Compound  Space group  Theory  Result
MnFeAuAl  F-43m  DFT (PBEsol)  volume 13 Å3/atom
tetragonal Cu2CdSiSe4  I-4  PET-MAD-S 1.6 (machine-learned potential)  frequency of the lowest Γ-point optical mode (negative values denote imaginary frequencies) 47.79 cm⁻¹